Calculated properties

Task: estimate the G0W0@ωB97X-D3(BJ)//ωB97X-D3(BJ) result for gaseous PtOF2 (name: difluorooxoplatinum) (remark: not checked against measurements).
Answer: binding energy of occupied level 19 (counted from the highest, with levels of like energy grouped) 32.7 eV and binding energy of occupied level 20 (counted from the highest, with levels of like energy grouped) 35.8 eV

Task: estimate the G0W0@ωB97X-D3(BJ)//ωB97X-D3(BJ) result for gaseous MoCp(CO) (name: carbonyl(cyclopentadienyl)molybdenum) (remark: not checked against measurements; a ground state's spin is unsure).
Answer: binding energy of occupied level 19 (counted from the highest, with levels of like energy grouped) 32.4 eV

Task: estimate the G0W0@ωB97X-D3(BJ)//ωB97X-D3(BJ) result for gaseous RuH(PF3)3 (name: hydridotris(trifluorophosphine)ruthenium) (remark: not checked against measurements).
Answer: binding energy of occupied level 19 (counted from the highest, with levels of like energy grouped) 22.7 eV, binding energy of occupied level 20 (counted from the highest, with levels of like energy grouped) 38.4 eV and binding energy of occupied level 21 (counted from the highest, with levels of like energy grouped) 39.9 eV

Q: What does G0W0@ωB97X-D3(BJ)//ωB97X-D3(BJ) give for gaseous Zr(OMe)4(OMe2) (name: (dimethyl ether)tetramethoxozirconium) (remark: not checked against measurements)?
A: The binding energy of occupied level 19 (counted from the highest, with levels of like energy grouped) is 23.9 eV, the binding energy of occupied level 20 (counted from the highest, with levels of like energy grouped) is 29.3 eV, the binding energy of occupied level 21 (counted from the highest, with levels of like energy grouped) is 32.5 eV and the binding energy of occupied level 22 (counted from the highest, with levels of like energy grouped) is 36.7 eV.

Task: estimate the G0W0@ωB97X-D3(BJ)//ωB97X-D3(BJ) result for gaseous Pt(CO)3(SMe2) (name: tricarbonyl(dimethyl sulfide)platinum) (remark: not checked against measurements).
Answer: binding energy of occupied level 19 (counted from the highest, with levels of like energy grouped) 25.8 eV and binding energy of occupied level 20 (counted from the highest, with levels of like energy grouped) 34.5 eV

Q: What does G0W0@ωB97X-D3(BJ)//ωB97X-D3(BJ) give for gaseous SiH3(hfac) (name: (hexafluoroacetylacetonato)silane) (remark: not checked against measurements)?
A: The binding energy of occupied level 19 (counted from the highest, with levels of like energy grouped) is 20.7 eV, the binding energy of occupied level 20 (counted from the highest, with levels of like energy grouped) is 20.7 eV, the binding energy of occupied level 21 (counted from the highest, with levels of like energy grouped) is 21.6 eV, the binding energy of occupied level 22 (counted from the highest, with levels of like energy grouped) is 22.6 eV, the binding energy of occupied level 23 (counted from the highest, with levels of like energy grouped) is 24.2 eV and the binding energy of occupied level 24 (counted from the highest, with levels of like energy grouped) is 25.1 eV.

Task: estimate the G0W0@ωB97X-D3(BJ)//ωB97X-D3(BJ) result for gaseous TiCl3(NHtBu) (name: (tert-butylamido)trichlorotitanium) (remark: not checked against measurements).
Answer: binding energy of occupied level 19 (counted from the highest, with levels of like energy grouped) 24.3 eV, binding energy of occupied level 20 (counted from the highest, with levels of like energy grouped) 24.6 eV and binding energy of occupied level 21 (counted from the highest, with levels of like energy grouped) 27.9 eV

Task: estimate the G0W0@ωB97X-D3(BJ)//ωB97X-D3(BJ) result for gaseous CoCl2(OH2) (name: aquadichlorocobalt) (remark: not checked against measurements).
Answer: binding energy of occupied level 19 (counted from the highest, with levels of like energy grouped) 21.2 eV, binding energy of occupied level 20 (counted from the highest, with levels of like energy grouped) 24.0 eV and binding energy of occupied level 21 (counted from the highest, with levels of like energy grouped) 34.7 eV

Task: estimate the G0W0@ωB97X-D3(BJ)//ωB97X-D3(BJ) result for gaseous Ti(OMe)4(SMe2) (name: (dimethyl sulfide)tetramethoxotitanium) (remark: not checked against measurements).
Answer: binding energy of occupied level 19 (counted from the highest, with levels of like energy grouped) 22.9 eV, binding energy of occupied level 20 (counted from the highest, with levels of like energy grouped) 25.1 eV and binding energy of occupied level 21 (counted from the highest, with levels of like energy grouped) 29.6 eV

Q: What does G0W0@ωB97X-D3(BJ)//ωB97X-D3(BJ) give for gaseous PtOBr2 (name: dibromooxoplatinum) (remark: not checked against measurements; a ground state's spin is unsure)?
A: The binding energy of occupied level 19 (counted from the highest, with levels of like energy grouped) is 15.0 eV, the binding energy of occupied level 20 (counted from the highest, with levels of like energy grouped) is 16.0 eV, the binding energy of occupied level 21 (counted from the highest, with levels of like energy grouped) is 16.5 eV, the binding energy of occupied level 22 (counted from the highest, with levels of like energy grouped) is 16.7 eV, the binding energy of occupied level 23 (counted from the highest, with levels of like energy grouped) is 16.9 eV and the binding energy of occupied level 24 (counted from the highest, with levels of like energy grouped) is 24.4 eV.